DFT results

wurtzite-type AlN with zinc substituted on 8.33% and zirconium on 8.33% of the cation sites, (0001) film, 0% biaxial strain, one Al40Zn4Zr4N48 SQS
functional: r²SCAN+rVV10
cell volume per cation: 21.74 Å3
c/a axial ratio: 1.584
⟨u⟩: 0.3852
mean of the two in-plane normal stresses (positive in tension): 0.0 GPa

wurtzite AlN with Zn on 16.7% of the cation sites and Si on 16.7% of the cation sites, (0001) film at -3% biaxial strain, one quasi-random Al32Zn8Si8N48 cell
functional: r²SCAN+rVV10
cell volume per cation: 19.86 Å3
c/a axial ratio: 1.690
⟨u⟩: 0.3712
mean of the two in-plane normal stresses (positive in tension): -15.7 GPa

Pca2₁ HfO2, (111) orientation, +3% biaxial strain, uniform P reversal, +P → tetragonal → -P
functional: r²SCAN+rVV10
remark: the tetragonal structure is no minimum here, so the path may pass by others
V‡ per cation site: 33.87 Å3
calculated band-gap energy (at the transition state): 5.24 eV

Nd-substituted polar orthorhombic Hf0.5Zr0.5O2 with Nd on 18.8% of cation sites and 4.69% of the O sites vacant to compensate it, 0 GPa, Hf13Zr13Nd6O61 quasirandom supercell, single configuration
functional: r²SCAN+rVV10
remark: the polar phase is strongly distorted
cell volume per cation: 35.02 Å3
mean anion polar displacement (fluorite reference): 0.162 angstrom